Computed values

VSnS4 (P-3m1), ε_[1-100] = +1%, uniaxial; PBE+D3(BJ); net spin moment: 0.17 Bohr magnetons per atom
ZrNi3 (Pm-3m), in the TiNi3 lattice; PBEsol; net spin moment: 0.00 Bohr magnetons per atom
Hf2WVO8 (Cmmm), +2% (100) biaxial strain; HSE06; net spin moment: 0.25 Bohr magnetons per atom
MnPd (Pm-3m); PBEsol (remark: not the ground state); net spin moment: 2.18 Bohr magnetons per atom